Simulation summary

Q: What does HSE give for a neutral Pd vacancy (site 2 of 5) in ZrPd14In in P4/mmm (32-atom cell)?
A: The density of electronic states g(E) within roughly 0.4 eV on either side of the Fermi level is 0.676 states/eV per atom.

Q: What does r²SCAN give for Pd2LaF8 in C2/m (remark: doubtful: a missing or small moment may come from starting with too little spin, or none)?
A: The density of electronic states g(E) within roughly 0.4 eV on either side of the Fermi level is 0.230 states/eV per atom.

Task: estimate the vdW-DF-C09 result for Ni substituting for Ir (site 5 of 5) in Ir5Co9 in P3m1 (20% Ni).
Answer: density of electronic states g(E) within roughly 0.4 eV on either side of the Fermi level 1.243 states/eV per atom, spin polarisation of the electronic states near the Fermi level -14.04 %, net μ_spin per cell 14.97 Bohr magnetons and highest spin moment of any atom 1.639 Bohr magnetons

Q: What does HSE give for CuRhMg2Ba4 in P-6m2?
A: The density of electronic states g(E) within roughly 0.4 eV on either side of the Fermi level is 0.702 states/eV per atom.

Task: estimate the HSE result for a neutral tantalum vacancy in MnTa2 in I4/mmm (27-atom cell).
Answer: density of electronic states g(E) within roughly 0.4 eV on either side of the Fermi level 0.498 states/eV per atom

Task: estimate the r²SCAN result for calcium at the strontium position (16-fold site) in Ag11Sr3 in C2/m (1 in 6).
Answer: density of electronic states g(E) within roughly 0.4 eV on either side of the Fermi level 0.324 states/eV per atom

Task: estimate the HSE result for the neutral yttrium self-interstitial in Y8GeP3Te4 in R-3m (32-atom cell).
Answer: density of electronic states g(E) within roughly 0.4 eV on either side of the Fermi level 0.350 states/eV per atom

Task: estimate the HSE result for a neutral Sr interstitial in SrCu12 in C2/m (26-atom cell).
Answer: density of electronic states g(E) within roughly 0.4 eV on either side of the Fermi level 0.258 states/eV per atom